Compound, Space group, System, Functional, Remark, Result, measured
Sc3IrRhGa, "I4/mmm, no. 139", -, r²SCAN, -, formation energy -0.98 eV atom⁻¹, -
C3H12AlN, "R3m, no. 160", -, mTASK, doubtful, hole conductivity effective mass (directional harmonic mean) 4.255 m0, -
Rh4PdSi2, "R-3m, no. 166", -, MACE-MPA-0 (machine-learned potential), -, formation energy -0.50 eV atom⁻¹, -
A15 Nb3Al, Pm-3n, -1.5% uniaxial strain along [001], TASK, -, calculated bandgap 0.00 eV, "unstrained Nb3Al (Pm-3n): band gap 0 eV (a metal, no gap)"
TiAlN2, "Cm, no. 8", -, HSE, doubtful: it includes the strain energy of another functional's geometry, formation energy -1.46 eV atom⁻¹, -
aluminum titanate (Al2TiO5), "Pnnm, no. 58", -, r²SCAN, -, lattice constant a 7.827 angstrom; b lattice parameter 8.206 angstrom; c-axis length 5.823 angstrom; ρ 3.229 g/cm³; nearest-neighbor distance averaged over all atoms 1.826 angstrom; minimum first-shell distance around Ti 1.781 angstrom, Al2TiO5 (Cmcm): density 3.73 g/cm³ (298 K)
Mn4C, "Pm-3m, no. 221", -, LDA+SOC, "doubtful: the cells may be in different spin or electronic states, so their differences needn't come from the stated change", density of states N(E) averaged over approximately EF ± 0.2 eV 1.070 states/eV per atom; maximum local spin moment 3.489 μB; largest orbital moment magnitude on any atom 0.031 μB, -
Ti3Co4Cu, R-3m, -, r²SCAN, -, calculated bandgap 0.00 eV, -
C10H9NO2, "P2_1, no. 4", -, r2SCAN+D4, -, calculated Eg^dir 3.301 eV, -
SnW2O8, "P-3m1, no. 164", -, r2SCAN+rVV10, -, calculated Eg^dir 4.734 eV, -
Ge2Si, "I4/mmm, no. 139", -, r2SCAN-L, -, density of states N(E) averaged over approximately EF ± 0.2 eV 0.450 states/eV per atom; average electron speed at the Fermi level 10.99 10⁵ m/s, -
La2Pt8P, "Amm2, no. 38", "+2.4% uniaxial strain along [100], other dimensions held", PET-OMAD-S (machine-learned potential), -, E(ε) − E(0) 8.184 meV/atom; tension-positive uniaxial stress 5.811 GPa, -
Rb2MnBr4, Fmmm, +2% uniaxial strain along [001], optPBE-vdW, -, net spin moment 0.00 μB/atom, -
SnGe8Si3, "P3m1, no. 156", -, GGA-PBEsol, -, lattice constant a 4.003 angstrom; c-axis length 19.83 angstrom; ρ 4.733 g/cm³; nearest-neighbor distance averaged over all atoms 2.436 angstrom, -
CrFe5Al2, I4/mmm, -, PBEsol+SOC, -, density of states N(E) averaged over approximately EF ± 0.2 eV 0.898 states/eV per atom; maximum local spin moment 2.243 μB; largest orbital moment magnitude on any atom 0.041 μB, -
Mg2ScBiO6, R3, -, GGA-PBEsol, -, lowest Γ-point phonon frequency excluding acoustic modes (imaginary reported as negative) 188.0 cm^-1; average electronic part of the relative permittivity 4.912; directionally averaged long-wavelength refractive index 2.216; Δn (ne − no) -0.023, -